Ba2CuGa3Sn4 [P-4m2] | r²SCAN | enthalpy of formation -0.40 eV per atom
C$_{9}$H$_{6}$F$_{3}$NOS [P2$_{1}$, no. 4] | r2SCAN+rVV10 shifted to the HSE06 gap | direct absorption onset at α = 1 μm⁻¹ 4.34 eV | computed blueshift of the absorption onset from the bandgap 0.01 eV | direct absorption onset at α = 10 μm⁻¹ 4.35 eV | α at 589 nm (direct transitions only) 0.00 per μm | theoretical maximum power conversion efficiency of a 0.5 μm thick solar cell from direct absorption 0.0 %
AgIn$_{2}$Sn [P$\bar{3}$m1, no. 164] | r²SCAN | electric field gradient V$_{zz}$ at In 3.21 ×10²¹ V/m² | η of the EFG at In 0.00 | modulus of the indium nuclear quadrupole coupling e²Qq/h 59.9 MHz | highest ν$_{NQR}$(In) 9.98 MHz | electric field gradient V$_{zz}$ at Sn 3.05 ×10²¹ V/m² | η of the EFG at Sn 0.00
Sr$_{2}$Au$_{6}$Ga$_{3}$ [R$\bar{3}$c, no. 167] | r²SCAN | g(E$_{F}$) 0.28 per eV per atom
SrCaMg$_{2}$Au$_{4}$ [R$\bar{3}$m, no. 166] | r²SCAN | unscreened Drude plasma frequency ħω_p 5.67 eV | smallest principal Drude plasma energy ħω_p 3.87 eV | lowest volume plasmon energy E$_{p}$ 8.12 eV | quasi-static Q$_{LSPR}$ (−ε$_{1}$/ε$_{2}$) at 633 nm 0.79 | solar energy absorption of an opaque layer 31 % | daylight transmittance of a 10 nm film 38 %
C4H6N7NaO2 [P21/c] | r2SCAN+rVV10 | avg. Bader vol. (Na) 9.1 Å3 | avg. Bader vol. (C) 6.8 Å3 | avg. Bader vol. (O) 17.8 Å3 | avg. Bader vol. (N) 13.4 Å3 | avg. Bader vol. (H) 3.6 Å3
La$_{4}$Pd$_{12}$Ge [Im$\bar{3}$m, no. 229] | r²SCAN | minimum Pd–Ge interatomic distance 2.49 Å | distance between nearest palladium atoms 2.81 Å | minimum La–Pd interatomic distance 3.04 Å
BaCoRuGe2 [I-4m2] | r²SCAN | Ba 5p orbital occupancy per atom 6.0 | occupied Ba 5p band center relative to the Fermi level -13.38 eV | Co 3d orbital occupancy per atom 8.0 | occupied Co 3d band center relative to the Fermi level -1.39 eV | Ru 4d orbital occupancy per atom 7.6 | occupied Ru 4d band center relative to the Fermi level -2.30 eV